Simulation summary

At the HSE06 (partly with r2SCAN force constants) + T-matrix and Boltzmann transport level, C-site Al (Al_{C}) in 4H-silicon carbide (4H polytype, C(h) site, q = -1, no phonon-carrier scattering, defect concentration 1×10²⁰ cm⁻³, directionally averaged) (remark: the same calculation in r2SCAN missed its lab check on dopants that give free carriers; the defect's scattering is probably a little low; from a small supercell, whose images affect the defect strongly) shows a lattice thermal conductivity at 300 K with defect scattering from force-constant changes only of 236 W m-1 K-1.